Simulation summary

1. C2NbTi (R3m, no. 160): PET-OMat-S (machine-learned potential) lowest optical phonon at the zone centre (negative if imaginary) 195.4 cm⁻¹
2. B6Hf2Si (P6/mmm, no. 191): DFT (PBEsol) lowest optical phonon at the zone centre (negative if imaginary) -190.9 cm⁻¹
3. BaHfN2 (P4/nmm): DFT (PBEsol) energy of formation -1.48 eV/atom
4. η-AuSn4 (Ccce, no. 68), (001) in-plane biaxial strain of +1.6%, no out-of-plane cell relaxation: r2SCAN meta-GGA lowest optical phonon at the zone centre (negative if imaginary) 30.84 cm⁻¹
5. AlMo2O8Rb (P-3m1, no. 164): DFT (PBEsol) lowest optical phonon at the zone centre (negative if imaginary) 23.99 cm⁻¹, mean electronic relative permittivity 3.009, long-wavelength refractive index (mean over directions) 1.734, birefringence (extraordinary less ordinary index) -0.045
6. Zn4S3Se (P-4m2): DFT (PBEsol) lowest optical phonon at the zone centre (negative if imaginary) 65.49 cm⁻¹
7. LuNaPoTe (R3m, no. 160), 1:1 superlattice: DFT (PBEsol) static permittivity 16.9
8. BiO6Sr2Ta (C2/m, no. 12): r2SCAN meta-GGA volume 14.8 Å³/atom
9. Mg2SSeTe2Zn2 (Pm, no. 6): TASK mean electron mass 0.24 m_e
10. Cu2GeNi2 (P-3m1, no. 164): SevenNet-0 (machine-learned potential) volume 13.0 Å³/atom
11. SSeSi (Ima2, no. 46): HSE06+D3 calculated smallest direct gap 3.805 eV
12. MgSn2Bi2 (Cmc21): MACE-MPA-0 (machine-learned potential) energy of formation -0.02 eV/atom